monoclinic Nb₈AsP₇ [No. 5], +1% uniaxial strain along [100] by DFT-PBE => strain energy 1.750 meV atom⁻¹, applied uniaxial stress (σ > 0 for tension) 3.540 GPa
ZrTiNbN3 [Imm2], +1.6% biaxial strain in the (001) plane, other dimensions held by MACE-MPA-0 (machine-learned potential) => strain energy 9.893 meV atom⁻¹, average in-plane stress (tensile positive) 8.674 GPa
monoclinic Sc₄In₃YN₈ [No. 6], -1.6% biaxial strain in the (001) plane by PET-MAD-S 1.6 (machine-learned potential) => strain energy 8.625 meV atom⁻¹, average in-plane stress (tensile positive) -7.278 GPa
trigonal InGaSb₂ [No. 156], +1% biaxial strain in the (0001) plane by SevenNet-0 (machine-learned potential) => strain energy 1.189 meV atom⁻¹, average in-plane stress (tensile positive) 0.579 GPa
monoclinic BaGa₂As₂ [No. 14], -1.2% biaxial strain in the (001) plane by DFT-PBE => strain energy 1.211 meV atom⁻¹, average in-plane stress (tensile positive) -0.596 GPa
tetragonal TaNbIr₂ [No. 123], -0.8% biaxial strain in the (001) plane by MACE-MPA-0 (machine-learned potential) => strain energy 3.133 meV atom⁻¹, average in-plane stress (tensile positive) -3.878 GPa
MgZnO2 [Cmmm], -1.6% biaxial strain in the (001) plane by DFT-PBE => strain energy 2.631 meV atom⁻¹, average in-plane stress (tensile positive) -2.015 GPa
orthorhombic W₆Ag [No. 69], -1.6% biaxial strain in the (100) plane by GFN1-xTB (tight binding) => strain energy 6.687 meV atom⁻¹, average in-plane stress (tensile positive) -4.009 GPa
trigonal HfTiTaN₃ [No. 164], +1.5% biaxial strain in the (0001) plane, other dimensions held by DFT (LDA) (remark: doubtful) => strain energy 10.10 meV atom⁻¹
B3 ZnO, +3% uniaxial strain along [111], other dimensions held by PET-OMat-S (machine-learned potential) => strain energy 7.375 meV atom⁻¹, applied uniaxial stress (σ > 0 for tension) 6.300 GPa
Al4P3As [Amm2], +1% biaxial strain in the (001) plane by PET-MAD-S 1.6 (machine-learned potential) => strain energy 1.529 meV atom⁻¹, average in-plane stress (tensile positive) 1.151 GPa
Tl5RbCl5Br [Pmmm], -2.4% biaxial strain in the (001) plane by PET-OMat-S (machine-learned potential) => strain energy 3.584 meV atom⁻¹, average in-plane stress (tensile positive) -0.691 GPa
WMoSe₃Te, two-dimensional crystal, +1.5% uniaxial strain along a shortest lattice vector, other dimensions held by DFT-PBE => strain energy 2.386 meV atom⁻¹, uniaxial stress (tension positive) 1.506 N/m
ZrTe₅, two-dimensional crystal, +0.8% biaxial strain in its plane by DFT-r2SCAN => strain energy 1.205 meV atom⁻¹, mean normal membrane stress (tension positive) 0.535 N/m
orthorhombic GeSi₂O₆ [No. 21], -1.6% biaxial strain in the (001) plane by DFT-PBE (remark: doubtful: it includes the strain energy of another functional's geometry) => strain energy 7.218 meV atom⁻¹
trigonal AgCuCl₂ [No. 156], +2.4% biaxial strain in the (0001) plane by GFN1-xTB (tight binding) => strain energy 4.197 meV atom⁻¹, average in-plane stress (tensile positive) 1.218 GPa
Ti5S8 [C2/m], +2.4% biaxial strain in the (001) plane, other dimensions held by SevenNet-0 (machine-learned potential) => strain energy 8.242 meV atom⁻¹, average in-plane stress (tensile positive) 2.824 GPa
trigonal Co₃Pd [No. 164], +3% uniaxial strain along [0001], other dimensions held by PET-OMat-S (machine-learned potential) => strain energy 9.887 meV atom⁻¹, applied uniaxial stress (σ > 0 for tension) 8.389 GPa
CuInSe2 [P-4m2], -1% biaxial strain in the (001) plane by DFT-r2SCAN => strain energy 1.018 meV atom⁻¹, average in-plane stress (tensile positive) -0.646 GPa
Hf3NbO8 [P-4m2], -1.6% biaxial strain in the (110) plane by DFT-PBE => strain energy 7.471 meV atom⁻¹, average in-plane stress (tensile positive) -6.634 GPa
cubic Ga₃AlN₄ [No. 215], +2% biaxial strain in the (110) plane by DFT (LDA) => strain energy 11.49 meV atom⁻¹, average in-plane stress (tensile positive) 8.422 GPa
cubic GaAs, +6.75% shear strain between [110] and [001] by r²SCAN+D3(BJ) => strain energy 19.46 meV atom⁻¹, shearing stress 4.093 GPa
alpha-Fe, -1.2% uniaxial strain along [001] by EAM (force field) => strain energy 0.686 meV atom⁻¹, applied uniaxial stress (σ > 0 for tension) -1.540 GPa
orthorhombic Ta₂O₅ [No. 65], +0.75% uniaxial strain along [010] by SevenNet-0 (machine-learned potential) => strain energy 0.623 meV atom⁻¹, applied uniaxial stress (σ > 0 for tension) 1.842 GPa